Calculated properties

Task: estimate the PBE+U result for HoB2 (P6/mmm) (+1% biaxial strain in the (0001) plane) (remark: doubtful).
Answer: density of states within about 0.2 eV of the Fermi energy 0.315 states/eV per atom and spin polarization near E$_{F}$ -1.56 %